First-principles data

formula; symmetry; theory; K_0 [GPa]
CaTlInBr4; Cm; SevenNet-l3i5 (machine-learned potential); 8
MgPoTeZn; Cc, monoclinic; PET-MAD-S 1.6 (machine-learned potential); 38